DFT results

Formula & Symmetry & Case & Method & Remark & Result \\
\hline
polar orthorhombic (Pca21) Hf0.5Zr0.5O2 & - & (011) film at -1% biaxial strain, one quasi-random Hf16Zr16O64 cell, uniform polarization reversal through the tetragonal structure & r2SCAN+rVV10 & not checked against measurements & transition-state energy for polarization switching, relative to the initial polar state 61.1 meV per formula unit; P$_{sp}$ (half the switching charge along c) 56.0 μC/cm2; projection of the spontaneous electric polarisation onto the film normal 39.9 μC/cm2 \\
clean Mo(110) surface & - & one impact of a neutral 25 eV H atom, 0° off-normal, 0 K slab, initial line of flight 0.87 Å from Mo in the top layer and 0.84 Å from Mo at z = 2.1 Å, depth z positive into the slab from the outermost host atom & r2SCAN molecular dynamics & one trajectory, not a mean; leaves out the loss to the electrons, which may be larger & kinetic energy of the substrate at t = 0.1 fs 0.00 eV; kinetic energy of the substrate at t = 1 fs 0.00 eV; kinetic energy of the substrate at t = 1.9 fs 0.00 eV; kinetic energy of the substrate at t = 2.8 fs 0.00 eV; kinetic energy of the substrate at t = 3.8 fs 0.07 eV; kinetic energy of the substrate at t = 4.7 fs 0.14 eV \\
rhombohedral LaAlO$_3$ & - & cobalt diffusing interstitially, path: the lowest for long-range travel, charge 0 & HSE & rough, as the host's stress is far from linear; a rival form or path lies close; the supercell may bias an open shell's anisotropy; depends on the cell's size; not checked against measurements & biaxial strain sensitivity of the activation energy for migration, (001) plane, tension positive -11 meV/%; smallest signed change in migration barrier per unit tensile strain over all orientations, uniaxial stress along [100] -30 meV/%; highest change in migration barrier per unit tensile strain over all orientations, uniaxial stress along [100] 49 meV/% \\
In-Ga-Zn oxide (amorphous, 1:4:1 metal atomic ratio) & - & O atom (bonded to 1 In and 2 Ga; 3.74 Å from the defect) at an O vacancy (charge +2; the missing O was bonded to 3 Ga; nearest metals Ga at 2.4 Å, Ga at 2.7 Å, Ga at 2.9 Å, Ga at 3.3 Å and Ga at 3.5 Å) & r²SCAN & such values missed their lab check; a learned potential made the glass & NQCC C_Q for ¹⁷O 4.76 MHz; electric-field-gradient (EFG) asymmetry η 0.58 \\
aqueous oxidation of the Si-Sb bond of SiH2(OH)-SbH2 (a cluster model of antimony-doped silicon) by H2O2 with HCl & - & multi-step oxidation pathway, 3 extra explicit waters, 1 mol L⁻¹ pre-associated etchant & PBE0-D3(BJ)/SMD//B3LYP-D4 & this method missed its lab check; the change with temperature is unreliable & log10 k (Eyring, per bond, k in s⁻¹, 80 °C, 1 M preassociated etchant) -0.2 \\
zinc-blende GaP & F-43m & Os on Ga's site, net spin 0 μB at charge +1 and 1 μB at charge 0 & r2SCAN + one-dimensional multiphonon theory with HSE06 coupling & other routes probably dominate; such values missed their lab check badly, and real capture can be far faster & σ$_p$(T = 300 K) for direct multiphonon capture of a hole at a defect of charge 0 4.8e-21 cm² \\
Bi$_3$SbTe$_6$ & R$\bar{3}$m, #166 & boron atom occupying a tellurium lattice site (B$_{\mathrm{Te}}$), ordered-alloy cell, site 3a, Bi coordination number 6, mean distance to these Bi atoms 3.26 Å, with elemental reference states as the atomic chemical potentials & rev-vdW-DF2 with HSE06 band edges & not checked against measurements & formation energy ΔE$_f$ with the Fermi level at the center of the bandgap 3.94 eV; most stable charge state with the Fermi level at midgap -3 e \\
α-cristobalite SiO2(101) with 4.9 single silanols per nm² & - & band of the O-H stretch of hydrogen-bonded OH bonded to Si (one mode per cell) at the reacting site after the step O-HfCl3* + iPrOH → O-HfCl2(OiPr)* + HCl (earlier: HfCl4 binds at O-H and loses Cl as HCl), 1.6 nm² cell & GGA-PBEsol & another conformer than in r2SCAN+rVV10; the product may have lower forms & mean internuclear distance r of the bonds taking part in the stretch 0.988 Å \\